Simulation summary

ZrTiN2 (P4/mmm)
functional: rSCAN
remark: doubtful: it includes the strain energy of another functional's geometry
formation energy: -1.92 eV/atom

W3Ti2HfN6 (P3m1), (0001) biaxial strain, ε = -2%
functional: r2SCAN
lattice constant a: 2.832 Å
lattice constant c: 17.16 Å
density: 12.68 g/cm³
mean distance to the nearest neighbour: 2.157 Å
shortest distance from W to its first shell of neighbours: 2.170 Å
longest distance from W to its first shell of neighbours: 2.196 Å

HgCuAgI4 (P222)
functional: PBE
volume: 37.6 Å³/atom

PbCsBr2Cl (P4/mmm)
functional: WC
volume: 39.4 Å³/atom

BaNiF4 (barium nickel fluoride) (Cmc21), +1.5% [100] uniaxial strain
functional: vdW-DF
magnetic moment: 0.33 μB/atom

SnO2 (stannic oxide) (P42/nmc)
functional: LDA
theoretical band gap: 0.89 eV
measured: SnO2 (rutile, P42/mnm): band gap = 3.6 eV (single crystal)

Ti2SiGeN4O2 (P1), (001) biaxial strain, ε = -0.5%
functional: r²SCAN+rVV10
hole mass (harmonic mean over directions): 1.855 m_e

K2ClBr (P4/mmm), at 1.5 GPa
functional: GW (G₀W₀@PBE)
theoretical band gap: 7.45 eV